First-principles data

r2SCAN meta-GGA run on NaC2N3 (space group Pnma), on the lattice of AgC2N3 finished: average nearest-neighbour interatomic distance = 1.376 Å, mean distance between the sodium site and the 2 closest atoms = 2.310 Å
DFT (PBEsol) run on RbBrCl2 (space group #166), ε_biax = +2% in the (0001) plane, all other strains zero finished: computed direct band gap = 2.548 eV
DFT (PBEsol) run on Mn3Pd4In (space group I4/mmm) (remark: not the ground state) finished: magnetization M = 1.62 μB per atom
GW (G0W0@r²SCAN) run on C8H8OS2 (space group #2), ε_biax = +1.5% in the (001) plane, all other strains zero finished: computed direct band gap = 4.128 eV
r2SCAN meta-GGA run on MgCuZn2O4 (space group #121), at the lattice parameters of MgCdZn2O4 finished: largest on-site spin moment = 0.659 μ_B
r2SCAN meta-GGA run on Fe2Rh3Pt2Ni (space group #38) (remark: doubtful: it includes the strain energy of another functional's geometry) finished: heat of formation = -0.07 eV atom⁻¹
DFT (PBEsol) run on USb (space group #194), initialized in the NiAs-type phase finished: magnetization M = 1.32 μB per atom
EV93 run on VSnS3Se (space group Pm), on the lattice of TaSnS3Se finished: DOS within ~0.2 eV of E_F = 0.351 states/eV per atom, spin polarization near E_F = 83.26 %, largest on-site spin moment = 1.207 μ_B
HSE06 hybrid DFT run on Rh5GaAs (space group P4/mmm) finished: DOS within ~0.2 eV of E_F = 0.415 states/eV per atom
HSE06 hybrid DFT run on LiFeBr2I2 (space group #5) finished: computed bandgap = 2.64 eV
PET-OMat-S (machine-learned potential) run on Ru4Pt2NiAl7 (space group C2/m) finished: softest optical mode frequency at q = 0 (negative if unstable) = 114.2 cm⁻¹
MACE-MPA-0 (machine-learned potential) run on Au2Al3Zn (space group #224) finished: B_0 = 94 GPa
SG4 run on LiHg2TlTe4 (space group #121) finished: heat of formation = -0.23 eV atom⁻¹
rMS-RPBEl run on Ru2VO6 (space group #113) finished: DOS within ~0.4 eV of E_F = 0.463 states/eV per atom
r2SCAN meta-GGA run on TiCo2IrSi5 (space group P3m1), +1% biaxial strain in the (0001) plane, other dimensions held finished: computed bandgap = 0.00 eV
HSEsol run on HfNi2Ru4Zn (space group #38), ε_biax = -2.25% in the (001) plane, all other strains zero finished: computed bandgap = 0.00 eV
DFT (PBEsol) run on Pt7Co (space group #139) (remark: not the ground state) finished: DOS within ~0.4 eV of E_F = 1.458 states/eV per atom, largest on-site spin moment = 2.036 μ_B, highest zone-center phonon frequency of the computed cell = 213.2 cm⁻¹
r2SCAN meta-GGA run on Ga5Al3As8 (space group #38) finished: harmonic average of the effective mass of holes over crystal directions = 0.177 m0
r2SCAN meta-GGA run on AuPdNiGa (space group #47) finished: volumetric mass density = 12.64 g cm⁻³, average nearest-neighbour interatomic distance = 2.667 Å, lattice constant a = 3.744 Å, lattice parameter b = 3.800 Å, unit cell dimension c = 3.986 Å, mean distance between the gold site and the 12 closest atoms = 2.718 Å
PET-OMAD-S (machine-learned potential) run on Na2Sb2SeS3 (space group #166) finished: V/N = 23.2 A^3/atom
rev-vdW-DF2 run on WTiS4 (space group #8) finished: V/N = 18.2 A^3/atom
r2SCAN meta-GGA run on La2Co2Sn (space group #166) finished: V/N = 28.9 A^3/atom
PBEsol+D3(BJ) run on SrCuSb (space group #129) finished: V/N = 23.4 A^3/atom
SevenNet-l3i5 (machine-learned potential) run on CaCu3Si2 (space group #191) finished: stiffness matrix element C44 = 45.98 GPa, Poisson's ratio (Hill) = 0.329, aggregate compressional wave velocity V_P = 5.375 km s⁻¹, polycrystalline shear wave velocity = 2.712 km s⁻¹, Debye temperature Θ_D from the average sound velocity = 364.2 K